Computed values

Crystal, Symmetry, Functional, Result
tetragonal La-Pd-Ga compound LaPd2Ga2, P4/nmm, DFT (r2SCAN), Im ε_inter at ħω = 3 eV 6.8; Im ε_inter at ħω = 5 eV 6.3
monoclinic La-Ni-Ir compound La2NiIr, P21/m, DFT (r2SCAN), Im ε_inter at ħω = 3 eV 14; Im ε_inter at ħω = 5 eV 7.8
Sc4NiC2Bi, P-6m2, DFT (r2SCAN), Im ε_inter at ħω = 3 eV 15; Im ε_inter at ħω = 5 eV 6.6
orthorhombic Ba-Zn compound BaZn5, Cmcm, DFT (r2SCAN), Im ε_inter at ħω = 3 eV 16; Im ε_inter at ħω = 5 eV 3.9
cubic Sr-Ca-Ni compound Sr3CaNi, Pm-3m, DFT (r2SCAN), Im ε_inter at ħω = 0.5 eV 37; Im ε_inter at ħω = 0.75 eV 38; Im ε_inter at ħω = 1 eV 33; Im ε_inter at ħω = 1.25 eV 23; Im ε_inter at ħω = 1.5 eV 17; Im ε_inter at ħω = 2 eV 7.2
tetragonal Ce-Pu-Co compound CePu4Co3, P4/mbm, DFT (r2SCAN), Im ε_inter at ħω = 0.5 eV 96; Im ε_inter at ħω = 0.75 eV 70; Im ε_inter at ħω = 1 eV 56; Im ε_inter at ħω = 1.25 eV 47; Im ε_inter at ħω = 1.5 eV 42; Im ε_inter at ħω = 2 eV 31
rhombohedral Li-Sn compound Li5Sn2, R-3m, DFT (r2SCAN), Im ε_inter at ħω = 0.5 eV 10; Im ε_inter at ħω = 0.75 eV 7.8; Im ε_inter at ħω = 1 eV 9.1; Im ε_inter at ħω = 1.25 eV 9.2; Im ε_inter at ħω = 1.5 eV 10; Im ε_inter at ħω = 2 eV 12
tetragonal HfZrNi2Cu2Al2, P-4m2, DFT (r2SCAN), Im ε_inter at ħω = 3 eV 15; Im ε_inter at ħω = 5 eV 12